Computed values

orthorhombic Nd<sub>4</sub>Zn<sub>12</sub>PbSnGe<sub>4</sub>(010) (space group Pmm2) by r²SCAN => surface energy 0.76 J/m2
orthorhombic Ta<sub>2</sub>NbB<sub>2</sub>(111) (space group Cmmm) by r²SCAN => surface energy 3.58 J/m2
hexagonal AgZn<sub>3</sub>(10-10) (space group P6<sub>3</sub>/mmc) by r²SCAN => surface energy 0.78 J/m2
monoclinic NaSbSeS(010) (space group Cc) by r²SCAN+rVV10 => surface energy 0.30 J/m2